Within r²SCAN, ordered Ta0.5Nb0.5As (Pc) is found to have an average distance from Nb to its 6 nearest neighbors of 2.623 Å and an average distance from Ta to its 6 nearest neighbors of 2.621 Å.
Within r²SCAN, ordered LiTa0.5Nb0.5O3 (P1) is found to have an average distance from Nb to its 6 nearest neighbors of 1.996 Å.